r²SCAN+rVV10 gives rhombohedral BaNiF6 (10-10)/SiO2 (001) (P4_12_12) a shortest interfacial contact distance of 1.65 Å.

r²SCAN+rVV10 with HSE06 band edges gives F-43m GaN(110) on Imma Zn2SnO4(100) [spinel (110)] a hole barrier from the film into the substrate of 0.37 eV and an electron barrier from the substrate into the film of 0.56 eV.

DFT-r2SCAN predicts that the V3Ge/Si (110) contact has a γ_int of 0.20 J/m².

DFT-r2SCAN gives a film of Re on a-HfSiO4 (remark: a learned potential made the glass) a work function of the metal surface exposed by separating the interface of 4.542 eV and an unrelaxed W_sep of 1.571 J/m².

r²SCAN+rVV10 with HSE06 band edges gives cubic Ir (100) on cubic MnSe (100) (remark: this method failed a lab check: a barrier's change between two metals on one substrate) an n-type Schottky barrier of 0.94 eV and a p-type Schottky barrier of 1.25 eV.

r²SCAN with hybrid band edges gives the a-Hf0.7Al0.3O1.85–monolayer MoS2 interface (remark: a learned potential made the glass; this method failed its lab check) a conduction band offset (CBO, barrier for electrons) of 2.30 eV and a valence band offset (VBO, barrier for holes) of 1.988 eV.

dielectric-dependent PBE0 predicts that the a-La0.6Ta0.4O1.38N0.35–GaN interface (remark: a learned potential made the glass) has a calculated gate dielectric bandgap of 4.500 eV.

DFT-r2SCAN predicts that a film of crystalline Ti3V on a-HfO2 (remark: a learned potential made the glass) has a work function of the metal surface exposed by separating the interface of 4.019 eV and an unrelaxed W_sep of 4.801 J/m².